First-principles data

Formula  Case  Functional  Ti(central)–O(leaving) bond length [Å]  Length of the new Ti-F bond [Å]  ∠(new bond, bond to LG) [deg]
TiO$_{2}$ cluster model Ti(OH)$_{3}$-OTi(OH)$_{3}$ in the intermediate state of its Ti–O bond-breaking reaction with F⁻ in water  6 further explicit waters, etchant at 1 mol/L, a path on which the metal first binds the new group; at this point: with the bond whole and a new group other than water on the metal  B3LYP-D4/C-PCM  1.765  1.850  101